Computed values

According to TM, Pt replacing Ag (Pt<sub>Ag</sub>) in Ag1 Ba4 Rh2 (space group I-42d, no. 122) (1 in 4) has a density of states within about 0.4 eV of the Fermi level of 0.468 states/eV per atom.

According to r²SCAN, a neutral Sb antisite on the Cu site (Sb<sub>Cu</sub>) in Cu4 Pd1 Sb1 (space group F-43m, no. 216) (24-atom cell) has a density of states within about 0.4 eV of the Fermi level of 0.268 states/eV per atom.

At the HISS level, Fe6 Ga1 Ge1 (space group P-6m2, no. 187) (remark: doubtful: the cells may be in different spin or electronic states, so their differences needn't come from the stated change) shows a density of states within about 0.4 eV of the Fermi level of 0.293 states/eV per atom, a spin polarisation near the Fermi level of -21.50 % and a largest spin moment on one atom of 2.987 μB.

According to optB88-vdW, Hg replacing Ga (Hg<sub>Ga</sub>) in Ga1 La1 Pd1 (space group P-6m2, no. 187) (1 in 12) has a density of states within about 0.4 eV of the Fermi level of 0.747 states/eV per atom.

According to TM, Ge1 Hf2 Mn3 (space group R-3m, no. 166) has a density of states within about 0.4 eV of the Fermi level of 1.010 states/eV per atom, a spin polarisation near the Fermi level of 32.78 % and a largest spin moment on one atom of 0.814 μB.

According to r²SCAN, In1 Mg9 Sn2 (space group P4/mmm, no. 123) (remark: doubtful) has a density of states within about 0.4 eV of the Fermi level of 0.328 states/eV per atom.

At the GGA-PBEsol level, Si substituting for C in Ti3AuC (space group Pm-3m) (1 in 8) shows a density of states within about 0.4 eV of the Fermi level of 0.807 states/eV per atom.

At the vdW-DF level, Al replacing Ge (Al<sub>Ge</sub>) (3-fold site) in Ge2 Sb1 Se3 (space group P-1, no. 2) (1 in 12) shows a density of states within about 0.4 eV of the Fermi level of 0.232 states/eV per atom.

At the vdW-DF-cx level, TaCuGa2 (space group P4/mmm) shows a density of states within about 0.4 eV of the Fermi level of 0.239 states/eV per atom.

According to r2SCAN+rVV10, Co1 Ge1 Y1 (space group P4/nmm, no. 129) has a density of states within about 0.4 eV of the Fermi level of 0.787 states/eV per atom.

According to rMS-RPBEl, N replacing C (N<sub>C</sub>) (next to 3 Hf and 3 Ta) in C2 Hf5 Ta1 (space group P3m1, no. 156) (25% N) has a density of states within about 0.4 eV of the Fermi level of 0.764 states/eV per atom.

At the GGA-PBEsol level, C1 Hf6 N5 (space group C2/m, no. 12) shows a density of states within about 0.4 eV of the Fermi level of 0.266 states/eV per atom.

At the r²SCAN level, Al replacing Si (Al<sub>Si</sub>) (next to 2 C) in C1 Ge3 Si3 Sn1 (space group Pmm2, no. 25) (16.7% Al) shows a density of states within about 0.4 eV of the Fermi level of 0.132 states/eV per atom.

According to r²SCAN, a neutral Si antisite on the Ge site (Si<sub>Ge</sub>) (site 2 of 5) in C1 Ge5 Si4 (space group Imm2, no. 44) (50-atom cell) (remark: doubtful: the average over energy may be far from the value at the Fermi level itself, and can even change the other way) has a density of states within about 0.4 eV of the Fermi level of 0.054 states/eV per atom.

At the HSE level, a neutral H interstitial in Ti2Pt2Pd (space group P4/mbm) (30-atom cell) shows a density of states within about 0.4 eV of the Fermi level of 0.394 states/eV per atom.

According to HSE, Sb replacing Si (Sb<sub>Si</sub>) (6-fold site) in Si1 Ta1 Ti1 (space group P31m, no. 157) (1 in 9) (remark: doubtful: the average over energy may be far from the value at the Fermi level itself, and can even change the other way) has a density of states within about 0.4 eV of the Fermi level of 0.578 states/eV per atom.

According to HSE, Ge1 Pt2 (space group P31m, no. 157) has a density of states within about 0.4 eV of the Fermi level of 0.149 states/eV per atom.

At the SG4 level, In replacing Ga (In<sub>Ga</sub>) in Au2 Ba1 Ga1 Ge1 (space group I-4m2, no. 119) (20% In) shows a density of states within about 0.4 eV of the Fermi level of 0.487 states/eV per atom.

According to DFT-LDA, Mo2 S1 Se1 Te2 (space group Pm, no. 6) has a density of states within about 0.4 eV of the Fermi level of 0.358 states/eV per atom.

At the r²SCAN level, neutral N at an interstitial site (N<sub>i</sub>) in Al5 Sc6 Zn1 (space group Cmmm, no. 65) (36-atom cell) shows a density of states within about 0.4 eV of the Fermi level of 0.440 states/eV per atom.

According to HSE, Ir replacing Co (Ir<sub>Co</sub>) (13-fold site) in Co5 Fe7 Pd2 (space group P4/mmm, no. 123) (20% Ir) (remark: doubtful: it relaxed to a cell whose proportions differ from the given one's by over 8%) has a density of states within about 0.4 eV of the Fermi level of 0.303 states/eV per atom, a spin polarisation near the Fermi level of -27.49 %, a net spin moment of the cell of 32.52 μB and a largest spin moment on one atom of 3.678 μB.

At the HSE level, a neutral native Zn interstitial (Zn<sub>i</sub>) in Cr4 Ga1 S8 Zn1 (space group I-4m2, no. 119) (28-atom cell) shows a density of states within about 0.4 eV of the Fermi level of 0.123 states/eV per atom, a spin polarisation near the Fermi level of 66.56 %, a net spin moment of the cell of 25.7 μB and a largest spin moment on one atom of 3.430 μB.

At the HSE level, Pb replacing Sb (Pb<sub>Sb</sub>) in S1 Sb2 Y3 (space group P-3m1, no. 164) (1 in 8) shows a density of states within about 0.4 eV of the Fermi level of 0.234 states/eV per atom.

According to r²SCAN, Ge substituting for P in BaGaP2O8 (space group P-3) (1 in 6) has a density of states within about 0.4 eV of the Fermi level of 0.735 states/eV per atom.

According to r²SCAN, Ru substituting for Ge in MnCo2Ge (space group Fm-3m) (1 in 8) has a density of states within about 0.4 eV of the Fermi level of 0.370 states/eV per atom, a spin polarisation near the Fermi level of 60.85 %, a net spin moment of the cell of 44 μB and a largest spin moment on one atom of 3.303 μB.

At the GGA-PBEsol level, a neutral Rh vacancy in Rh2InSi (space group P4/mmm) (32-atom cell) shows a density of states within about 0.4 eV of the Fermi level of 0.362 states/eV per atom.

According to EV93, a neutral Ir antisite on the Ti site (Ir<sub>Ti</sub>) in Ir1 O4 Ti1 (space group Pmn2<sub>1</sub>, no. 31) (48-atom cell) has a density of states within about 0.4 eV of the Fermi level of 0.334 states/eV per atom.

At the GGA-PBEsol level, Pt substituting for Zr (3-fold site) in hexagonal ZrO (space group P-62m) (16.7% Pt) shows a density of states within about 0.4 eV of the Fermi level of 0.447 states/eV per atom.

At the HISS+SOC level, hexagonal Pd2Ge (space group P-62m) shows a density of states within about 0.4 eV of the Fermi level of 0.170 states/eV per atom.

At the vdW-DF2 level, Ca1 La1 P2 Pd5 (space group P4/mmm, no. 123) shows a density of states within about 0.4 eV of the Fermi level of 0.267 states/eV per atom.

At the AM05 level, Au1 Ta1 Zn2 (space group Cmmm, no. 65) shows a density of states within about 0.4 eV of the Fermi level of 0.375 states/eV per atom.

According to HSE, Ag3 Au10 Ga9 In2 La6 (space group C2, no. 5) (close pair) has a density of states within about 0.4 eV of the Fermi level of 0.410 states/eV per atom.